Simulation summary

formula & case & theory & remark & result \\
\hline
4H-SiC(0001), with one H on each top Si atom, after replacing 3.1 H per nm² by F & reaction H(surface) + 1/2 F2(g) → F(surface) + 1/2 H2(g), surface area of 0.98 nm² per cell & HSE06//r2SCAN+rVV10 & r2SCAN+rVV10 missed its lab check on metals; on the hexagonally stacked one of this polytype's two terraces & avg. reaction energy, zero to current coverage -4.07 eV \\
S adsorbed on clean Al(110), coverage 2.2 nm⁻² & reaction 1/2 S2(g) → S(surface), surface area of 0.90 nm² per cell & rev-vdW-DF2//r2SCAN+rVV10 & r2SCAN+rVV10 missed its lab check & avg. reaction energy, zero to current coverage -2.43 eV; avg. reaction energy, initial coverage 1.1 nm⁻², final coverage as stated -2.43 eV \\
initially bare Si0.5Ge0.5(100), with buckled dimers (p(2×2)), after adsorbing 4.9 F per nm² & reaction 1/2 F2(g) → F(surface), surface area of 1.23 nm² per cell & (RPA+rSE)@PBEsol//r2SCAN+rVV10 & r2SCAN+rVV10 missed its lab check on metals; a rebuilt layer, which a real surface needn't reach; one random arrangement of the alloy & avg. reaction energy, zero to current coverage -4.38 eV \\
initially bare RuAl(110), after adsorbing 4.0 F per nm² & reaction F(g) → F(surface), 1.00 nm² cell & r2SCAN+rVV10 & this method missed its lab check; a rebuilt layer, which a real surface needn't reach; r2SCAN+rVV10's magnetism here may be an artefact & avg. reaction energy, zero to current coverage -4.84 eV \\
TiN(111), with a full layer of O in the places of the next N, after adsorbing 12.9 F per nm² & reaction F(g) → F(surface), surface area of 0.93 nm² per cell & rev-vdW-DF2//r2SCAN+rVV10 & not checked against measurements; a rebuilt layer, which a real surface needn't reach & avg. reaction energy, zero to current coverage -4.57 eV \\
H adsorbed on clean Si(111)-2×2 (adatom and rest-atom structure), 1.3 atoms/nm² & reaction 1/2 H2(g) → H(surface), surface area of 1.53 nm² per cell & HSE06//r2SCAN+rVV10 & r2SCAN+rVV10 missed its lab check on metals & avg. reaction energy, zero to current coverage -0.99 eV \\
I adsorbed on clean Pt(111), coverage 11.2 nm⁻² & reaction 1/2 I2(g) → I(surface), surface area of 0.80 nm² per cell & rev-vdW-DF2//r2SCAN+rVV10 & r2SCAN+rVV10 missed its lab check; a rebuilt layer, which a real surface needn't reach; r2SCAN+rVV10's magnetism here may be an artefact & avg. reaction energy, zero to current coverage -0.95 eV; avg. reaction energy, initial coverage 7.5 nm⁻², final coverage as stated -0.37 eV \\
H-adsorbed bixbyite-phase In$_{2}$O$_{3}$(111) (surface density 4.5 H nm⁻², no preadsorbed species) & reaction 1/2 H2(g) → H(surface), surface area of 1.78 nm² per cell & rev-vdW-DF2//r2SCAN+rVV10 & not checked against measurements; a rebuilt layer, which a real surface needn't reach; electrons probably enter the slab's conduction band, so it's sensitive to the cell and method & avg. reaction energy, zero to current coverage -0.37 eV; avg. reaction energy, initial coverage 2.3 nm⁻², final coverage as stated -0.10 eV \\
F adsorbed on clean Ru(0001), coverage 7.9 nm⁻² & reaction F(g) → F(surface), surface area of 0.76 nm² per cell & r2SCAN+rVV10 & this method missed its lab check & avg. reaction energy, zero to current coverage -4.13 eV \\
initially bare monoclinic ZrO2(-111), after adsorbing 3.0 HBr per nm² & reaction HBr(g) → HBr(surface, split or whole), 1.33 nm² cell & rev-vdW-DF2//r2SCAN+rVV10 & not checked against measurements; a rebuilt layer, which a real surface needn't reach & avg. reaction energy, zero to current coverage -1.77 eV; avg. reaction energy, initial coverage 1.5 nm⁻², final coverage as stated -1.60 eV \\
Br-substituted rutile TiO$_{2}$(110) (initially bare, 0.9 O/nm² replaced, 2 Br per O) & reaction O(surface) + 2 HBr(g) → 2 Br(surface) + H2O(g), surface area of 1.15 nm² per cell & rev-vdW-DF2//r2SCAN+rVV10 & not checked against measurements; a rebuilt layer, which a real surface needn't reach; sensitive to the slab's thickness & avg. reaction energy, zero to current coverage -1.15 eV \\
rearranged form of amorphous Si3N4 with F and NH, after replacing 3.4 N per nm² by 3 F each & reaction N(surface) + 3 HF(g) → 3 F(surface) + NH3(g), surface area of 1.16 nm² per cell & HSE06//r2SCAN+rVV10 & not checked against measurements; a rebuilt layer, which a real surface needn't reach; its edge-sharing tetrahedra may be unusually reactive; one patch of a glass that a learned potential made & avg. reaction energy, zero to current coverage -3.50 eV; avg. reaction energy, initial coverage 2.6 nm⁻², final coverage as stated -2.52 eV \\
I adsorbed on clean Cu(110), coverage 1.4 nm⁻² & reaction HI(g) → I(surface) + 1/2 H2(g), surface area of 0.72 nm² per cell & rev-vdW-DF2//r2SCAN+rVV10 & r2SCAN+rVV10 missed its lab check & avg. reaction energy, zero to current coverage -1.90 eV \\
initially bare (100) surface of MgO after replacing 8.5 O per nm² with 2 F each & reaction O(surface) + 2 HF(g) → 2 F(surface) + H2O(g), surface area of 1.41 nm² per cell & r2SCAN+rVV10 & not checked against measurements; a rebuilt layer, which a real surface needn't reach & avg. reaction energy, zero to current coverage -2.39 eV; avg. reaction energy, initial coverage 5.7 nm⁻², final coverage as stated -2.36 eV \\
rearranged OH-terminated amorphous InGaZnO$_{4}$ after adsorption of 0.9 HF/nm² & reaction HF(g) → HF(surface, split or whole), surface area of 1.16 nm² per cell & rev-vdW-DF2//r2SCAN+rVV10 & not checked against measurements; one patch of a glass that a learned potential made & avg. reaction energy, zero to current coverage -1.29 eV \\
fluorinated α-Al$_{2}$O$_{3}$(0001) with 15.3 μ-F per nm², after adsorbing 5.8 HF/nm² & reaction HF(g) → HF(surface, split or whole), surface area of 1.37 nm² per cell & HSE06//r2SCAN+rVV10 & not checked against measurements; a rebuilt layer, which a real surface needn't reach & avg. reaction energy, zero to current coverage -0.56 eV; avg. reaction energy, initial coverage 4.4 nm⁻², final coverage as stated -0.77 eV \\
amorphous HfO2 with 6.7 OH per nm², after replacing 0.8 OH per nm² by F & reaction OH(surface) + 1/2 F2(g) → F(surface) + 1/2 O2(g) + 1/2 H2(g), 1.20 nm² cell & HSE06//r2SCAN+rVV10 & not checked against measurements; one patch of a glass that a learned potential made & avg. reaction energy, zero to current coverage -1.06 eV \\
initially bare wurtzite ZnO(10$\bar{1}$0) with 4.5 O per 100 Å² each replaced by 2 F & reaction O(surface) + F2(g) → 2 F(surface) + 1/2 O2(g), surface area of 1.34 nm² per cell & RPBE//r2SCAN+rVV10 & not checked against measurements & avg. reaction energy, zero to current coverage -4.26 eV \\
initially bare InP(110), after adsorbing 16.3 H per nm² & reaction H(g) → H(surface), 1.47 nm² cell & r2SCAN+rVV10 & this method missed its lab check on metals; a rebuilt layer, which a real surface needn't reach & avg. reaction energy, zero to current coverage -2.33 eV \\
clean p(2×2)-reconstructed Ge(100) surface with asymmetric (buckled) dimers after uptake of 3.1 F atoms/nm² & reaction F(g) → F(surface), surface area of 1.28 nm² per cell & RPBE//r2SCAN+rVV10 & r2SCAN+rVV10 missed its lab check on metals & avg. reaction energy, zero to current coverage -4.32 eV \\
clean (10$\bar{1}$0) surface of GaN following HF adsorption to a coverage of 1.0 molecules/nm² & reaction HF(g) → HF(surface, split or whole), surface area of 0.99 nm² per cell & rev-vdW-DF2//r2SCAN+rVV10 & not checked against measurements & avg. reaction energy, zero to current coverage -2.53 eV \\
initially bare NiAl(110), after adsorbing 1.1 N per nm² & reaction NH3(g) → N(surface) + 3/2 H2(g), 0.92 nm² cell & r2SCAN+rVV10 & this method missed its lab check & avg. reaction energy, zero to current coverage 0.46 eV \\
F-covered diamond(100) at 7.9 F atoms/nm², starting from the clean (2×1) symmetric-dimer surface & reaction F(g) → F(surface), surface area of 1.01 nm² per cell & HSE06//r2SCAN+rVV10 & r2SCAN+rVV10 missed its lab check on metals; r2SCAN+rVV10's magnetism here may be an artefact & avg. reaction energy, zero to current coverage -4.69 eV \\
S adsorbed on clean Ni(100), coverage 1.0 nm⁻² & reaction S(g) → S(surface), surface area of 0.96 nm² per cell & RPBE//r2SCAN+rVV10 & r2SCAN+rVV10 missed its lab check & avg. reaction energy, zero to current coverage -5.39 eV \\